Simulation summary

1. fluorite-type LuH2, r2SCAN structure: HSE06 + Boltzmann transport with a constant mean free path (remark: not checked against measurements) orbital magnetoresistance with the field perpendicular to the current (three-axis average, field × mean free path = 100 T nm) 0.056 %, orbital magnetoresistance with the field perpendicular to the current (three-axis average, field × mean free path = 1000 T nm) 4.8 %, longitudinal orbital MR (three-axis average, field × mean free path = 100 T nm) 0.056 %, longitudinal orbital MR (three-axis average, field × mean free path = 1000 T nm) 4.7 %